Calculated properties

gaseous AlH2(NH3), name: amminedihydridoaluminium / ωB97M-V//ωB97X-D3(BJ) / Al 3p character of the added electron's orbital in the dissociated anion 56 % / Al 3s character of the added electron's orbital in the dissociated anion 29 % / H 1s character of the added electron's orbital in the dissociated anion 12 % / RMS orbital radius r_rms of the additional electron in the fragmented negative ion 2.0 Å
gaseous AlH3(PMe3), name: trihydrido(trimethylphosphine)aluminium / ωB97M-V//ωB97X-D3(BJ) (remark: the ion is at best metastable) / Al 3p character of the added electron's orbital in the dissociated anion 81 % / Al 3s character of the added electron's orbital in the dissociated anion 10 % / H 1s character of the added electron's orbital in the dissociated anion 6 % / RMS orbital radius r_rms of the additional electron in the fragmented negative ion 2.2 Å